First-principles data

With r2SCAN and r2SCAN+rVV10, we obtain for monoclinic ZrIn2F6 (space group C2/m, no. 12) (remark: has imaginary modes) a highest polar LO phonon frequency of 583 1/cm.
With r²SCAN, we obtain for tetragonal ZrAg2F6 (space group P4_2/mnm, no. 136) (remark: has imaginary modes) a highest polar LO phonon frequency of 563 1/cm.
With r²SCAN, we obtain for monoclinic NaCs2AsO4 (space group P2_1/m, no. 11) a highest polar LO phonon frequency of 836 1/cm.
With r2SCAN and r2SCAN+rVV10, we obtain for rhombohedral SnS2 (space group R-3m, no. 166) a highest polar LO phonon frequency of 361 1/cm.
Calculations on monoclinic C3H4KN7O (space group P2_1, no. 4) with r2SCAN and r2SCAN+rVV10 yield a highest polar LO phonon frequency of 3509 1/cm.
With r2SCAN and r2SCAN+rVV10, we obtain for monoclinic TcO3F (space group P2_1/c, no. 14) a highest polar LO phonon frequency of 1028 1/cm.
Calculations on Ca2ZnSbP (space group P21/m) with r2SCAN and r2SCAN+rVV10 yield a highest polar LO phonon frequency of 401 1/cm.
Calculations on BaBr2F8 (space group I-4) with r²SCAN yield a highest polar LO phonon frequency of 576 1/cm.
With r2SCAN and r2SCAN+rVV10, we obtain for orthorhombic CdPrCsTe3 (space group Cmcm, no. 63) a highest polar LO phonon frequency of 168 1/cm.
With r²SCAN, we obtain for rhombohedral AgZr2P3O12 (space group R-3c, no. 167) a highest polar LO phonon frequency of 1240 1/cm.
Calculations on Na2MgSn (space group P63/mmc) with r²SCAN yield a highest polar LO phonon frequency of 254 1/cm.
With r2SCAN+U and HSE06, we obtain for monoclinic NiSO4·H2O (space group C2/c, no. 15) a highest polar LO phonon frequency of 3329 1/cm.
Calculations on In4SiS4 (space group Cc) with r2SCAN and r2SCAN+rVV10 yield a highest polar LO phonon frequency of 523 1/cm.
With r2SCAN and r2SCAN+rVV10, we obtain for orthorhombic Ba3Sb2O (space group Pbam, no. 55) a highest polar LO phonon frequency of 296 1/cm.
Calculations on CaSnTeO6 (space group P312) with r²SCAN yield a highest polar LO phonon frequency of 719 1/cm.
With r²SCAN, we obtain for ZnBe3O4 (space group I-42m) a highest polar LO phonon frequency of 973 1/cm.
Calculations on cubic TiCa6O8 (space group Fm-3m, no. 225) with r²SCAN yield a highest polar LO phonon frequency of 614 1/cm.
With r²SCAN, we obtain for La(SeO4)F (space group C2/m) a highest polar LO phonon frequency of 994 1/cm.
With r2SCAN and r2SCAN+rVV10, we obtain for C6H3Li2N3O7 (space group P21) a highest polar LO phonon frequency of 3196 1/cm.
With r2SCAN and r2SCAN+rVV10, we obtain for WMo3S8 (space group P-6m2) a highest polar LO phonon frequency of 473 1/cm.
With r2SCAN+U and HSE06, we obtain for spinel Mn2MgO4 (space group I4_1/amd, no. 141) a highest polar LO phonon frequency of 754 1/cm.
Calculations on monoclinic Mg2Ca2As3 (space group C2/m, no. 12) with r²SCAN yield a highest polar LO phonon frequency of 327 1/cm.
With r2SCAN and PBEsol+U, we obtain for tetragonal CuO (space group P4_2/mmc, no. 131) a highest polar LO phonon frequency of 597 1/cm.
With r2SCAN and r2SCAN+rVV10, we obtain for Tl3PbCl5 (space group P41) a highest polar LO phonon frequency of 204 1/cm.